Computed values

| formula | symmetry | method | result |
|---|---|---|---|
| CaLa2Si6 | P6/mmm | r²SCAN | smallest silicon–silicon separation d_min 2.37 Å; minimum Ca–Si interatomic distance 3.23 Å; minimum La–Si interatomic distance 3.23 Å |
| LaRh2Ge2 | I4/mmm | r²SCAN | minimum Rh–Ge interatomic distance 2.46 Å; minimum La–Ge interatomic distance 3.26 Å |